Calculated properties

formula & space group & system & functional & remark & result \\
\hline
rhombohedral Ni$_3$PtO$_6$ & R3, #146 & gold-on-nickel substitution (site 3 of 3), 1 in 12 & r²SCAN & - & a 5.031 Å; c-axis length 13.64 Å; avg. dopant–NN distance (6 neighbors) 2.066 Å; change in average atomic volume 2.713 % \\
monoclinic Nb$_2$Ti$_3$C$_4$ & C2/m, #12 & - & LDA & doubtful: it includes the strain energy of another functional's geometry & ΔH$_f$ -0.86 eV/atom \\
tetragonal ordered Ge$_{0.5}$Si$_{0.5}$O$_2$ & I4$_1$md, #109 & neutral silicon on the germanium site, 48-atom cell & r²SCAN & - & average nearest-neighbor outward relaxation at the defect site -0.070 Å; largest displacement of a host atom 0.077 Å \\
orthorhombic Ga$_2$NiSc (010) & Cmcm, #63 & 18.9 Å film & r²SCAN & - & surface energy σ 1.46 J/m2 \\
tetragonal Sn$_2$Co$_2$Ca & I4/mmm, #139 & - & OFR2 & - & N(E) within ~0.2 eV of E$_F$ 0.575 states/eV per atom \\
tetragonal AlYSi & I4$_1$md, #109 & neutral yttrium monovacancy, 30-atom cell & GGA-PBEsol & - & N(E) within ~0.4 eV of E$_F$ 0.291 states/eV per atom \\
MgY5Sc4 & P4/mmm & - & HSEsol & - & N(E) within ~0.2 eV of E$_F$ 1.342 states/eV per atom \\
Cs2RuF2I4 & I4/mmm & - & r2SCAN0 & - & net spin moment 0.22 μB per atom \\
rhombohedral ordered Mg$_{0.2}$Cd$_{0.8}$S (11$\bar{2}$0) & R3m, #160 & 6.2 Å film & GGA-PBEsol & - & surface energy σ 0.50 J/m2 \\
tetragonal ordered W$_{0.75}$Mo$_{0.25}$Si$_2$ & P4/mmm, #123 & neutral silicon monovacancy (site 3 of 4), 48-atom cell, from the pure elements & GGA-PBEsol & - & E$_{form}$ 2.72 eV \\
hexagonal Ir$_3$Ru$_3$V$_2$ & P$\bar{6}$m2, #187 & neutral vanadium on the ruthenium site, 24-atom cell, from the pure elements & PET-OMAD-S (machine-learned potential) & - & E$_{form}$ -0.22 eV \\
cubic In$_3$S$_4$ & Fd$\bar{3}$m, #227 & - & r²SCAN & - & N(E) within ~0.4 eV of E$_F$ 0.329 states/eV per atom \\